{"formula": "La2Au3ZnAl4", "sg": "P-4m2", "xc": "r2SCAN", "C_abs/V of a small sphere in water (400–700 nm) [μm²/μm³]": 20, "C_abs/V of a small sphere in water (700–1350 nm) [μm²/μm³]": 6.8}
{"formula": "Ru2MgAs2", "sg": "I4/mmm", "xc": "r2SCAN", "C_abs/V of a small sphere in water (400–700 nm) [μm²/μm³]": 13, "C_abs/V of a small sphere in water (700–1350 nm) [μm²/μm³]": 7.2}
{"formula": "Al4Mo3Ge2", "sg": "C2", "xc": "r2SCAN", "C_abs/V of a small sphere in water (400–700 nm) [μm²/μm³]": 8.9, "C_abs/V of a small sphere in water (700–1350 nm) [μm²/μm³]": 4.9}
{"formula": "TlMgLa", "sg": "P-62m", "xc": "r2SCAN", "C_abs/V of a small sphere in water (400–700 nm) [μm²/μm³]": 17, "C_abs/V of a small sphere in water (700–1350 nm) [μm²/μm³]": 3.3}